Computed values

monoclinic HfO2 in P21/c, interstitial H next to interstitial H, charge -1, spin 1/2, about Ci symmetry, nucleus: O with 4 Hf at 2.13 to 2.24 Å, 4.08 Å from the atom with the most spin, mean of 2 alike by hybrid DFT (HSE06) (remark: this charge is never the stable one) → ¹⁷O HFC principal value Aii (lowest in magnitude) -2.34 MHz, principal component of A(¹⁷O) with the second-largest magnitude -2.57 MHz, oxygen-17 hyperfine interaction tensor eigenvalue farthest from zero -4.67 MHz, A_iso^core(¹⁷O) 0.28 MHz
oxygen vacancy in amorphous mixed In–Ga oxide, metal ratio In:Ga = 1:2, Fermi level at the conduction band minimum, against ½O2 by hybrid DFT (HSE06) (remark: a learned potential made the glass; not checked against measurements) → SD over samples of E_f,min + Em,LR, q = +2 0.27 eV
clean Ru(0001), reaction PhSH → SPh* + H* (by S-H scission; PhSH = benzenethiol), 1.01 nm² cell by rev-vdW-DF2//r2SCAN+rVV10 (remark: r2SCAN+rVV10 missed its lab check on barriers; the saddle may be that of another motion) → energy barrier with respect to the adsorbed state 0.16 eV, ETS relative to the separated reactants -3.00 eV
amorphous Al2O3 film surface with an areal OH density of 7.2/nm², reaction O-H* + Mo(MeCp)(CO)2(NO) → O-Mo(CO)2(NO)* + MeCpH (Mo(MeCp)(CO)2(NO) = dicarbonyl(methylcyclopentadienyl)(nitrosyl)molybdenum) at a full inhibitor layer of aniline (bound by aniline + OH* → C6H6N* + H2O; 4.5 per nm²), 1.11 nm² cell, gas at 10 Pa by transition-state theory on r2SCAN+rVV10 (remark: not checked against measurements; from a constrained structure, not a true saddle; one patch of a glass that a learned potential made; the final products' energy is unknown; the slab has a lower form; with estimated vibrations) → lg(r_net / s⁻¹) per site, competing pathways excluded, T = 150 °C -85.2, lg(r_net / s⁻¹) per site, competing pathways excluded, T = 250 °C -69.3, lg(r_net / s⁻¹) per site, competing pathways excluded, T = 350 °C -58.5
monoclinic ZrO2(-111), hydroxylated (4.5 bridging OH per nm²), reaction O-H* + MoOF4 → O-MoOF3* + HF, 1.33 nm² cell by rev-vdW-DF2//r2SCAN+rVV10 (remark: r2SCAN+rVV10 missed its lab check on barriers; a lower path may exist) → ETS relative to the separated reactants -1.80 eV
amorphous SiO2 film surface with an areal OH density of 4.1/nm², reaction O-H* + RuCp2 → O-Ru(C5H5)* + CpH (RuCp2 = bis(cyclopentadienyl)ruthenium) at a full inhibitor layer of butylphosphonic acid (bound by BuPO3H2 + OH* → PC4H10O3* + H2O; 3.4 per nm²), 1.45 nm² cell by HSE06-D3(BJ)//r2SCAN+rVV10 (remark: not checked against measurements; a structure isn't fully relaxed; from a constrained structure, not a true saddle; one patch of a glass that a learned potential made; the slab has a lower form) → ETS relative to the separated reactants 6.37 eV, energy barrier with respect to the adsorbed state 7.17 eV, ΔETS, inhibited minus uninhibited surface, each at its best site 5.60 eV
gas-phase reaction InMe3 + NH3 → InMe2(NH2) + CH4 by ωB97M(2)//PBE0-D3(BJ) (remark: not checked against measurements; the barrier from the reactants' complex may be much higher) → Δ‡H (one step, 298 K, from separated reactants) 70.9 kJ mol⁻¹
Cu2O(100) with 5.6 bridging OH per nm² (a model of copper's native oxide), reaction O-H* + WF6 → O-WF5* + HF, 1.43 nm² cell, gas at 10 Pa by transition-state theory on HSE06-D3(BJ)//r2SCAN+rVV10 (remark: not checked against measurements) → Arrhenius activation energy for desorption of the gaseous product at 250 °C 0.48 eV, log10 of the desorption rate constant of the gaseous product in s⁻¹ at 250 °C 11.0